{"formula": "fluorinated alpha-Al2O3(0001), 15.3 F/nm²", "case": "ligand transfer F* + SiCl(CH3)3 → Cl* + SiF(CH3)3, which hands Cl to a top Al atom (originally bonded to 3 O and 3 F), surface unit cell of 1.37 nm²", "xc": "rev-vdW-DF2//r2SCAN+rVV10", "remark": "not checked against measurements", "adsorption energy before reaction (negative if bound) [eV]": -0.29, "reaction energy from the separated reactants to the separated products, in the surface's lowest form found [eV]": 0.74}
{"formula": "α-cristobalite SiO2(101) with 4.9 single silanols per nm²", "case": "reaction O-H* + Pd(acac)2 → O-Pd(acac)* + Hacac (first ligand exchange), 1.63 nm² cell", "xc": "rev-vdW-DF2//r2SCAN+rVV10", "remark": "not checked against measurements", "reactant adsorption energy (negative if bound) [eV]": -1.37, "ΔE_rxn (separated reactants → separated products) [eV]": 1.11, "ΔE_rxn (separated reactants → separated products, best site found) [eV]": 0.35, "reaction energy from isolated reactants to adsorbed products (before desorption) [eV]": -0.64, "ΔE_des (gaseous product) [eV]": 1.75}
{"formula": "H-Ge(111) surface with each top Ge atom singly terminated", "case": "etch step (*Ge)SiH(OH)2 + H2O(g) → *GeH + SiH(OH)3(g) (H2O breaking the last Si-Ge back bond), 1.25 nm² supercell", "xc": "HSE06-D3(BJ)//r2SCAN+rVV10 with a ωB97M-V cluster correction", "remark": "not checked against measurements", "reactant adsorption energy (negative if bound) [eV]": -0.39, "ΔE (separated reactants → separated products) [eV]": -0.74, "reaction energy from separated reactants to adsorbed products [eV]": -1.01, "E_des of the gaseous product [eV]": 0.27}
{"formula": "H/Si0.5Ge0.5(100)-(2×1) at a coverage of one H on each dimer atom", "case": "etch step (*Ge)2(*SiH)Ge• + IF5(g) → (*Ge)2(*SiH)GeF + IF4(g) (the dangling bond taking F from IF5), 1.22 nm² supercell", "xc": "r2SCAN+rVV10", "remark": "not checked against measurements; one random arrangement of the alloy", "reactant adsorption energy (negative if bound) [eV]": -0.34}
{"formula": "β-Si3N4(0001) with NH2 at 6.0 × 10¹⁴ cm⁻² and NH at 6.0 × 10¹⁴ cm⁻²", "case": "reaction N-H* + ZnMe2 → N-ZnMe* + CH4 (first ligand exchange), 1.50 nm² surface cell", "xc": "r2SCAN+rVV10", "remark": "not checked against measurements", "reactant adsorption energy (negative if bound) [eV]": -0.60, "ΔE_rxn (separated reactants → separated products) [eV]": -0.84, "ΔE_rxn (separated reactants → separated products, best site found) [eV]": -1.08, "reaction energy from isolated reactants to adsorbed products (before desorption) [eV]": -1.00, "ΔE_des (gaseous product) [eV]": 0.16}
{"formula": "Si(100)-2×1 with each dimer capped by one NH2 and one H and all NH2 aligned along one side of the row", "case": "etch step (*Si)2(*SiH)Si(NH2) + HBr(g) → (*Si)2(*SiH)SiBr + NH3(g) (HBr replacing NH2), 1.18 nm² supercell", "xc": "HSE06-D3(BJ)//r2SCAN+rVV10", "remark": "not checked against measurements; a proton is already shared or passed in the adsorbed state", "reactant adsorption energy (negative if bound) [eV]": -1.13}
{"formula": "hydroxylated monoclinic HfO2 (-111) with terminal and bridging OH densities of 2.3 and 2.3 nm⁻² respectively", "case": "reaction O-H* + ZrBr4 → O-ZrBr3* + HBr (first ligand exchange), 1.31 nm² surface cell", "xc": "rev-vdW-DF2//r2SCAN+rVV10", "remark": "not checked against measurements; includes a rearrangement of the surface; other bonds change too", "reactant adsorption energy (negative if bound) [eV]": -2.58}
{"formula": "4H-SiC(0001), with one OH on each top Si atom", "case": "reaction O-H* + TiCl4 → O-TiCl3* + HCl (first ligand exchange), 0.98 nm² cell", "xc": "RPBE//r2SCAN+rVV10", "remark": "not checked against measurements; on the hexagonally stacked one of this polytype's two terraces", "reactant adsorption energy (negative if bound) [eV]": 0.23, "ΔE_rxn (separated reactants → separated products) [eV]": 0.88, "ΔE_rxn (separated reactants → separated products, best site found) [eV]": 0.62, "reaction energy from isolated reactants to adsorbed products (before desorption) [eV]": 0.87, "ΔE_des (gaseous product) [eV]": 0.01}
{"formula": "HfF4 surface with (100) orientation", "case": "ligand transfer F* + SnCl4 → Cl* + SnFCl3, which hands Cl to a top Hf atom (originally bonded to 6 F), surface unit cell of 1.52 nm²", "xc": "HSE06-D3(BJ)//r2SCAN+rVV10", "remark": "not checked against measurements", "adsorption energy before reaction (negative if bound) [eV]": -0.71, "ΔE_rxn (separated reactants → separated products) [eV]": 0.58, "reaction energy from the separated reactants to the adsorbed products, before desorption [eV]": -0.32, "E_des(product) [eV]": 0.89}
{"formula": "C(100)-(2×1):H diamond with one H per dimer C", "case": "etch step (*C)2(*CH)CH + HF(g) → (*C)2CHF + *CH2 (HF breaking the C-C dimer bond), 1.01 nm² supercell", "xc": "RPBE//r2SCAN+rVV10", "remark": "not checked against measurements", "reactant adsorption energy (negative if bound) [eV]": 0.03, "energy of the product state with respect to the non-interacting reactants [eV]": 2.09}